Calculated properties

crystal, space group, case, method, remark, isotropic ⁹¹Zr hyperfine coupling a [MHz]
monoclinic ZrO2, P21/c, "N on O's site next to Si on Zr's site, charge 0, spin 1/2, on the O site with 4 Zr at a mean 2.21 Å, about C1 symmetry, nucleus: Zr with 6 O at 2.03 to 2.26 Å and 1 N at 2.46 Å, 2.46 Å from the atom with the most spin", PBEsol on HSE06 geometries, this charge is never the stable one; the isotropic part is numerically unsure by about 3 MHz; the isotropic part lacks core polarization, -2.81
monoclinic HfO2, P21/c, "Zr–Lu defect pair (Zr_Hf–Lu_Hf), charge 0, spin 1/2, about C1 symmetry, nucleus: Zr with 7 O at 2.01 to 2.27 Å, part of the defect, 3.8 Å from the atom with the most spin", r²SCAN on HSE06 geometries, the isotropic part is numerically unsure by about 3 MHz; the isotropic part lacks core polarization; in a test radical the isotropic part was over 25% off the all-electron value, 0.70
HfZrO4, Pc, "Y on Hf's site next to Y on Zr's site, polar orthorhombic phase, Hf and Zr in alternate (001) planes, charge -1, spin 1/2, about C1 symmetry, nucleus: Zr with 7 O at 1.98 to 2.26 Å, 3.09 Å from the atom with the most spin", DFT-HSE06, this charge is never the stable one; the isotropic part is numerically unsure by about 3 MHz; the isotropic part lacks core polarization, 2.76
ZrSiO4, I41/amd, "P–Al defect pair (P_Si–Al_Si), charge +1, spin 1/2, about Cs symmetry, nucleus: Zr with 8 O at 2.12 to 2.34 Å, 2.34 Å from the atom with the most spin", PBEsol on HSE06 geometries, the isotropic part is numerically unsure by about 3 MHz; the isotropic part lacks core polarization, 4.57